First-principles data

[r²SCAN-D4/SMD//B3LYP-D4] the aqueous cleavage of the Si-N bond of SiF3-NHSi(NH2)3 (a cluster model of silicon nitride) by OH⁻, 3 further explicit waters, etchant at 1 mol/L, associative path (remark: this method missed its lab check; in ωB97M-V/SMD it lies below a neighboring minimum, so is no barrier from that side): free energy of the H-transfer transition state TS3 relative to the isolated reactants at 25 °C = -32.4 kJ/mol
[PBE0-D3(BJ)/SMD//B3LYP-D4] aqueous cleavage of the Si-O bond of Si-OH at a corner of the cage Si4O6, whose other corners bear H (a cluster model of SiO2) by water (helped by H3PO4), associative pathway, 3 additional explicit waters, etchant concentration 1 mol/L (remark: this method missed its lab check; in ωB97M-V/SMD it lies below a neighboring minimum, so is no barrier from that side): Gibbs free energy change at 25 °C from the separated reactants to the third transition state (2 H transfers) = 42.0 kJ/mol
[ωB97M-V/C-PCM//B3LYP-D4] Hf–O bond cleavage in Hf(OH)F2-OHf(OH)3 (a cluster model of HfO2) by H3PO4 in aqueous solution, 3 additional explicit waters, etchant concentration 1 mol/L, via initial coordination of the entering group to the metal (remark: this method missed its lab check; no saddle was found, so a constrained structure stands in for it; in ωB97M-V/SMD it lies below a neighboring minimum, so is no barrier from that side; includes the metal's uptake of water; the metal may hold too few waters; forms with a further bridge, which can be much lower, were left out): Gibbs free energy of TS3 (Hf-O bond cleavage) relative to the separated reactants at 25 °C = -137.1 kJ/mol
[ωB97M-V/SMD//B3LYP-D4] aqueous cleavage of the Si-As bond of SiH2(OH)-AsH2 (a cluster model of arsenic-doped silicon) by HF with H3O⁺, 3 extra explicit H2O, [preassociated etchant] = 1 M, associative mechanism (remark: this method missed its lab check; in ωB97M-V/SMD it lies below a neighboring minimum, so is no barrier from that side): free energy of the H-transfer transition state TS3 relative to the isolated reactants at 25 °C = 23.6 kJ/mol
[LC-ωPBE-D3(BJ)/SMD//B3LYP-D4] NH3-promoted hydrolytic cleavage of the Si–N bond of Si(OSiH3)2(NH2)-NHSiH3 (a cluster representing silicon oxynitride) in water, associative pathway, 3 additional explicit waters, etchant concentration 1 mol/L (remark: this method missed its lab check; in ωB97M-V/SMD it lies below a neighboring minimum, so is no barrier from that side): free energy of the H-transfer transition state TS3 relative to the isolated reactants at 25 °C = 2.9 kJ/mol
[ωB97M-V/C-PCM//B3LYP-D4] the aqueous cleavage of the Si-Si bond of SiH2F-SiH3 (a cluster model of silicon) by water (helped by NH3), 3 further explicit waters, etchant at 1 mol/L, associative path (remark: this method missed its lab check; in ωB97M-V/SMD it lies below a neighboring minimum, so is no barrier from that side): free energy of the H-transfer transition state TS3 relative to the isolated reactants at 25 °C = 28.4 kJ/mol